Calculated properties

compound	symmetry	theory	remark	mixing enthalpy with respect to Fddd NaH$_2$N and Fddd LiH$_2$N [meV per atom]
ordered Na$_{0.25}$Li$_{0.75}$H$_2$N	C2, No. 5	GGA-PBEsol	doubtful: the cell and its end members may not have kept one structure	12.38